Computed values

1. cubic Hf3N3O (I-43m), spin-orbit: if heavy: Eliashberg theory (on r²SCAN's linear response, with PBEsol's spin-orbit correction) isotropic Migdal–Eliashberg critical temperature 22.4 K, superconducting transition temperature from anisotropic Eliashberg theory in r2SCAN, including any correction for spin-orbit coupling 24.5 K, dimensionless e-ph coupling constant 1.36, Allen-Dynes logarithmic average frequency ωln (r2SCAN, any SOC correction included) 20.4 meV, linear specific heat coefficient γel (r2SCAN, incl. any SOC correction) 8.76 mJ/(mol K²), clean-limit London penetration depth (r2SCAN, with any spin-orbit correction) 138 nm
2. rhombohedral ordered Hg0.75Cd0.25Zr0.125Ti0.875O3 (R3): r²SCANh calculated band gap 3.2 eV
3. SO2 (Aea2): hybrid DFT (HSE06) calculated direct band gap 4.82 eV
4. monoclinic AuIr9Sb10Sc2Zr8 (Cm), (35-1) face: r²SCAN+rVV10 (remark: may be polar) surface energy σ 1.9 J/m^2
5. rhombohedral CaH6O6Sn2 (R-3): DFT (r2SCAN) bulk elastic modulus 17 GPa
6. triclinic AgAsGaP3Si2 (P1): DFT (r2SCAN) cell volume per atom 20 A^3/atom
7. tetragonal BCuO2 (I-4m2): a fit to the RPA's screening (on r²SCAN's bands) range-separation parameter 1.45 Å⁻¹
8. monoclinic NO3TaTi (P21): r²SCANh electronic dielectric constant 6.77, lowest zone-centre optical mode frequency 121 1/cm, ω_max(Γ) with LO–TO splitting 982 1/cm
9. TlAlW2O8 (P-3m1): hybrid DFT (HSE06) calculated direct band gap 5.94 eV, calculated Eg^SOC 5.73 eV
10. orthorhombic AuBi2Cs2Y (Ibam): DFT (r2SCAN) shear modulus μ 6 GPa, E 15 GPa
11. CaLu2Mg2Ti3O12 (I41/acd): DFT (r2SCAN) bulk elastic modulus 145 GPa
12. orthorhombic Al2Bi2Ga2O9 (Pbam): HSEsol ΔHf -2.2 eV/atom